r2SCAN+rVV10 gives an unsupported 8-cation-layer (011) slab cleaved from ferroelectric o-ZrO2 (Pca21) (polar axis: c, adsorbed NH3: 3 per face, cell area: 38 Å²) (remark: not checked against measurements; it may have no barrier to the lower form; only metastable) a d_7,8 (cation layers numbered from the P+ surface) of 1.692 Å.

HSE06 on r2SCAN geometries predicts that an O atom (neighbours Zn at 1.97 Å (which has 4 O), In at 2.06 Å (4 O), In at 2.10 Å (5 O); 2.63 Å from the defect) at an O vacancy (charge +1; the missing O was bonded to 3 In; nearest metals In at 2.1 Å, In at 2.3 Å, In at 2.5 Å, Ga at 3.2 Å and Zn at 3.6 Å) in amorphous InGaZnO4 of low density (4.75 g/cm³) (remark: a learned potential made the glass; it may ionize in a larger cell; this form is never the stable one in HSE06) has a s-channel spin population in the atom's projector augmented-wave sphere of 0.014 electrons and an on-site p spin magnetisation within the PAW radius of 0.034 electrons.

HSE06-D3(BJ)//r2SCAN+rVV10 gives the etch step Cl(g) → Cl (on the site's own Si), with the surface's Si-Si and Si-Si (the named bond) parted (the first reaction of Cl• near the Si-Si back bond of (*Si)2SiCl2; once the site has reacted with 1 Cl2) on Si(111) with one Cl bonded to every outermost Si atom (1.15 nm² supercell) (remark: this method missed its lab check on barriers; an adsorbed atom starts beneath the surface; another bond may react more easily; includes the strain of a crowded layer; its electronic state is in doubt; semilocal DFT tends to lower or remove radicals' barriers) a reverse reaction barrier of 2.43 eV.

r2SCAN+rVV10 on rev-vdW-DF2 geometries predicts that an ordered monolayer of the thiol C12H26S (R-SH → RS* + ½ H2, R = dodecyl) on clean ruthenium (0001) surface (Γ = 3.97 molecules nm⁻², 1/cell) (remark: this kind of calculation missed its lab check; such changes were mostly too negative) has an overlayer-induced change in work function ΔW of -1.52 eV.

RPBE ΔSCF on r2SCAN+rVV10 geometries predicts that a Ni atom (bonded to 4 O) of gaseous bis(acetylacetonato)nickel (Ni(acac)2) (isolated molecule) (remark: its lab check passed, but lacked some of these elements; functionals disagree widely; less sure for a transition metal in a compound) has a ΔBE(Ni 2p3/2) vs. gas-phase Ni(CO)4 (reference Ni bonded to 4 C) of -2.27 eV.

r2SCAN-D4/SMD//B3LYP-D4 with no outer waters gives the aqueous conversion of [In(H2PO4)2(H2O)4]⁺ (octahedral, singlet, ligand bound by 2 phosphoryl O, protonated at phosphoryl O ×4) to [In(H2PO4)2(H2O)3]⁺ (octahedral, singlet, ligand bound by 3 phosphoryl O, protonated at phosphoryl O ×4) (balanced by liquid water; ligand, in any protonation state: phosphate) (remark: not checked against measurements) a change in standard Gibbs free energy at 25 °C of 17.5 kJ/mol.

DLPNO-CCSD(T)/CBS//B3LYP-D4 plus ωB97M-V/SMD solvation gives the aqueous reaction with reactants SiHF(GeH3)2 and H2O and products SiHF(OH)(GeH3) and GeH4 (1 mol dm⁻³ in pure water, undissociated forms, no explicit solvent) (remark: checked against only a few measurements) a reaction free energy at 25 °C of -92.5 kJ/mol.

RPBE predicts that Au (space group Fm-3m) (in tension along [100], other stresses relaxed) (remark: the same calculation in r2SCAN missed its lab check; in r2SCAN an instability sets in before the peak) has a tensile σ_ideal (first true-stress peak) of 10.1 GPa.

r2SCAN gives Zn at a substitutional site in germanium an unpaired-electron count n_unp at a net charge of -1 of 1, an unpaired-electron count n_unp at a net charge of -2 of 0.0 and a local magnetic moment on the Zn atom in charge state -1, within its PAW sphere of 0.04 Bohr magnetons.

rev-vdW-DF2 gives SiClOCH(CH2N(CH3)2)(CH3) adsorbed on Ni/Si-terminated NiSi(010) (axes b < a < c) (remark: some starts fell apart, so it may be short-lived) a d_min(N–Si), adsorbate N to surface Si of 2.13 Å, a nearest-neighbor distance from adsorbate Si to surface Si of 2.33 Å, a largest C-C bond length inside the adsorbate of 1.54 Å, a d_max(C-N) within the adsorbate of 1.51 Å, an intra-adsorbate C–O bond length of 1.44 Å and an intra-adsorbate O–Si bond length of 1.67 Å.

HSE06-D3(BJ)//r2SCAN+rVV10 predicts that the reaction O-H* + MoO2Cl2 → O-MoO2Cl* + HCl at a full inhibitor layer of (diethylamino)trimethylsilane (bound by SiMe3(NEt2) + H* → SiC3H9* + C4H11N; 2.8 per nm²), less one molecule per cell, on amorphous SiO2 with 4.1 OH per nm² (1.45 nm² cell) (remark: not checked against measurements; one patch of a glass that a learned potential made; the slab has a lower form) has a transition-state level, with the zero of energy at the separated reactants of 0.20 eV, a barrier height measured from the adsorbed state of 0.83 eV, a ΔEr for forming the adsorbed products from the non-interacting reactants of -0.38 eV and a reaction energy from the separated reactants to the separated products of 0.02 eV.

HSE06 on r2SCAN geometries gives an O atom (bonded to 2 In and 1 Ga; 3.99 Å from the defect) at interstitial H (charge +1; as a hydroxyl; nearest metals In at 2.4 Å, In at 2.6 Å, In at 2.7 Å, Zn at 2.7 Å and In at 3.1 Å) in amorphous oxide with a metal composition of In:Ga:Zn = 4:1:1 (remark: such values missed their lab check; a learned potential made the glass) a nuclear quadrupole coupling constant C_Q of ¹⁷O of 4.77 MHz.

r2SCAN gives O interstitial near the Si(001) interface with Si4O5N2 (5.0 Å into the amorphous Si4O5N2 from interface 2, bonded to 1 N + 1 Si at charge 0, bonded to 2 Si at charge -2, Fermi level at the VBM of Si, against O2 molecules) (remark: one site in one model; not checked against measurements) a formation energy for a defect charge of 0 of -0.07 eV.

ωB97M-V//ωB97X-D3(BJ) predicts that gaseous TiF3(NMe3) (name: trifluoro(trimethylamine)titanium) (remark: not checked against measurements; the ion is at best metastable; a ground state's spin is unsure; spin-contaminated) has an adiabatic electron affinity (AEA) of -0.03 eV.

HSE06-D3(BJ) predicts that the band of the Si-Cl stretch of Cl bonded to Si (mixed with the torsion of NH2 bonded to Si; skeletal bend at Si bonded to two C, Cl and N; one mode per cell) at the reacting site after the step N-H* + SiMe3Cl → N-SiMe2Cl* + CH4 on (0001) surface of β-Si3N4 bearing 6.0 NH2 and 6.0 NH per square nanometer (1.5 nm² surface cell) (remark: the product may have lower forms) has an average length of the stretching bonds of 2.101 Å.

r2SCAN+rVV10 gives the reaction SiMe3Cl → SiC3H9* + Cl* (SiMe3Cl = chlorotrimethylsilane) on pristine Mo(110) (surface cell area 1.12 nm²) (remark: not checked against measurements) a reaction energy before product desorption, relative to the separated reactants, with the surface annealed of -2.64 eV.